* Sc2AlN3 in I4/mmm: PET-OMat-S+D3(BJ) (machine-learned potential) G_VRH 164.9 GPa, VRH Young's modulus 394.4 GPa, VRH Poisson's ratio 0.196, polycrystalline longitudinal elastic wave velocity vl 10.15 km s⁻¹, transverse sound velocity vt of the polycrystalline aggregate 6.242 km s⁻¹, elastic Debye temperature θD 939.8 K
* In3Pd4 in R-3, No. 148, Sn_In, 1 out of 12: PBEsol density of states within about 0.4 eV of the Fermi energy 0.352 states/eV per atom
* In5As2Sb3 in Imm2, No. 44, (100) face, 9.0 Å slab: rMS-RPBEl conduction band minimum below the vacuum level 3.72 eV
* CoRh in P-3m1, No. 164: PET-OMat-S (machine-learned potential) mean atomic volume 12.7 A^3/atom
* Ga3In3Sc2N8 in P3m1, No. 156, Sc_In^0 (site 3 of 3), 48-atom supercell: RS-DDH calculated largest gap near EF 1.903 eV, calculated electronic gap between occupied and empty levels 1.903 eV
* kyanite (Al2SiO5) in P-1, No. 2, Zn_Al (site 2 of 4), 1 out of 8: PBEsol energy of substitution 6.20 eV
* NiAgCu5 in I4mm, (100) surface, 6.6 Å film: r2SCAN (remark: doubtful: it includes the strain energy of another functional's geometry) surface energy per unit area 1.70 J/m^2
* Sr4Mg4Ga3Sn in Pm: HSE06 calculated band gap 0.00 eV
* Co9Ir5 in P3m1, No. 156, Au_Ir (site 3 of 5), 20% Au substitution: HSE12s (remark: doubtful: the cell isn't fully relaxed) density of states within about 0.4 eV of the Fermi energy 0.306 states/eV per atom, near-EF spin polarization -8.21 %, total spin moment ms of the cell 22.73 Bohr magnetons, max. atomic spin moment ms 2.607 Bohr magnetons
* tetragonal rutile VO2, Lu_V, 1 out of 8: PBEsol density of states within about 0.4 eV of the Fermi energy 0.465 states/eV per atom, near-EF spin polarization 69.56 %, total spin moment ms of the cell 6 Bohr magnetons, max. atomic spin moment ms 0.836 Bohr magnetons
* TcV in Pm-3m, No. 221, (110) face, 4.2 Å slab: MACE-MPA-0 (machine-learned potential) surface energy per unit area 2.85 J/m^2
* Rh2B in Pnma, No. 62, (010) face, 7.5 Å slab: r2SCAN+D3(BJ) work function 4.89 eV
* TaGaO4 in C2/m, No. 12, (001) face, 12.8 Å slab: SOGGA calculated lowest direct bandgap 3.795 eV
* Rh2AsBi in P21/c, No. 14, (010) face, 9.8 Å slab: MVS calculated band gap 0.00 eV
* Al2InP2Sb in Cm, No. 8, Se_P (next to 3 Al and 1 In), 1 out of 12: r2SCAN a-axis length 13.58 angstrom, lattice parameter b 4.164 angstrom, lattice constant c 5.849 angstrom, mean dopant–neighbour distance over the 4 closest atoms 2.614 angstrom, volume change per atom 0.784 %
* Zn12NbTa3 in P-6m2, No. 187: SevenNet-l3i5 (machine-learned potential) bulk modulus B0 84 GPa
* Al3Pt4Ca2Si in P-4m2, No. 115, Al_Pt^0 (site 1 of 3), 30-atom supercell: HSE06 density of states within about 0.4 eV of the Fermi energy 0.379 states/eV per atom
* Sn2GeS2Se4 in C2/m, Bi substituting for Sn, 1 in 6: LDA (remark: doubtful: it includes the strain energy of another functional's geometry) energy of substitution 1.10 eV
* TiSn3S4Te4 in C2/m, neutral Te interstitial, 36-atom cell, from the pure elements: HSE06 (remark: doubtful: it includes the strain energy of another functional's geometry) ΔEf 1.31 eV
* Mg4CdBeS3Te3 in Cm: HSE06 (remark: doubtful: it includes the strain energy of another functional's geometry) formation energy referenced to the Cm phases of Cd5BeS3Te3 and Mg5BeS3Te3 11.01 meV/atom
* β-PbO2 in P42/mnm, No. 136: HSE06 calculated largest gap near EF 0.393 eV, calculated electronic gap between occupied and empty levels 0.393 eV; vs lab value: optical gap = 1.7 eV (β)
* ZrSnS2Se2 in C2/m, sheet, 1 layer: rVV10 cleavage energy 0.36 J/m^2
* Ga3VNb4 in I4/mcm, No. 140, (101) face, 11.1 Å slab: r2SCAN surface energy per unit area 2.34 J/m^2
* HfSe3 in P21/m, No. 11, Si_Se (site 1 of 3), 2.78% Si substitution: r2SCAN+rVV10 a-axis length 5.329 angstrom, lattice parameter b 3.725 angstrom, lattice constant c 9.450 angstrom, mean dopant–nearest-neighbour distance 2.239 angstrom, volume change per atom -1.571 %